First-principles data

CrCo2Ni2 [C2/m] by r2SCAN (remark: doubtful) → D_calc 8.668 g/cm³, mean nearest-neighbor separation 2.465 Å, cell parameter a 7.778 Å, cell length b 3.538 Å, lattice parameter c 5.508 Å, β (conventional cell) 133.4 deg
MnFe3Co2Ni2 [C222] by PBEsol (remark: doubtful) → D_calc 8.951 g/cm³, mean nearest-neighbor separation 2.445 Å, cell parameter a 4.902 Å, cell length b 7.031 Å, lattice parameter c 4.927 Å, average bond length from Mn to its 12 closest atoms 2.471 Å